First-principles data

formula, symmetry, system, method, remark, result, experiment
YLiSi, P-62m, "(10-10) surface, slab thickness = 18.0 Å", DFT (PBEsol), -, E_surf 1.47 J m-2, -
PtPdGe2, Pmc21, "(010) surface, slab thickness = 18.4 Å", optB88-vdW, -, mean density of states in a window of roughly ±0.2 eV centred on EF 0.434 states/eV per atom, -
CdZrSb2, P3m1, -, DFT (PBEsol), -, isotropic shear modulus μ (Hill approximation) 12.66 GPa; Young's modulus (Voigt–Reuss–Hill average) 34.68 GPa; single-crystal elastic constant C11 57.39 GPa; single-crystal elastic constant C12 48.13 GPa; single-crystal elastic constant C13 25.58 GPa, -
RuFe2Ni, P4/mmm, "(110) surface, 6.3 Å film", DFT (PBEsol), -, mean density of states in a window of roughly ±0.2 eV centred on EF 1.546 states/eV per atom; degree of spin polarisation around EF -11.39 %; highest spin moment of any atom 3.112 Bohr magnetons, -
WMoS2Te2, Cm, "sheet, 1 layer", PBE+D3(BJ), doubtful, conduction band minimum below the vacuum level 3.20 eV, -
Li2CSe3, P63/mcm, -, DFT (PBE), -, mean density of states in a window of roughly ±0.4 eV centred on EF 0.177 states/eV per atom, -
WMoO6, Pmc21, -, HSE06@PBE, -, calculated energy gap 2.96 eV, -
Ti3WTe6S2, -, sheet, WC, -, mean density of states in a window of roughly ±0.4 eV centred on EF 0.714 states/eV per atom, -
Sc2SeTe2, R-3m, "2D form, 1L", PBE+D2, doubtful: it includes the strain energy of another functional's geometry, formation energy -1.24 eV/atom, -
LuLaTe6, -, "Se on the Te site (Se_Te) (next to 1 La and 4 Lu) in a sheet, +2.4% in-plane biaxial strain, 16.7% Se doping", revPBE, doubtful, mean density of states in a window of roughly ±0.4 eV centred on EF 0.308 states/eV per atom, -
WMoS2Se2, P3m1, "neutral missing Se atom (v_Se) (next to 3 W), relative to the pure elements, supercell of 24 atoms", PBE+D3(BJ), -, energy of formation 2.95 eV, -
Cd2AsI, R3m, "(11-20) surface, slab thickness = 9.0 Å", DFT (PBE), doubtful: it includes the strain energy of another functional's geometry, E_surf 0.15 J m-2, -
Co, -, "(111) film, about 10 Å thick, with Fe for the outermost Co", vdW-DF, -, work function 4.86 eV, -
As2Se3, P21/c, -, DFT-LDA, -, calculated energy gap 0.80 eV, "optical gap 2.0 eV (monoclinic, single crystal, 10 K, direct-transition fit to absorption edge)"
LaScSb, I4/mmm, -, DFT (PBEsol), -, a 4.482 Å; unit cell dimension c 16.51 Å; D_calc 6.120 g/cm^3; mean distance to the closest neighbouring atom 3.111 Å; minimum interatomic distance 3.028 Å, -
2H-GaAs, -, "(10-10) surface, slab thickness = 10.6 Å", SevenNet-l3i5 (machine-learned potential), -, E_surf 0.47 J m-2, "GaAs (zinc-blende, F-43m): surface energy 0.86 J/m² ((110) face)"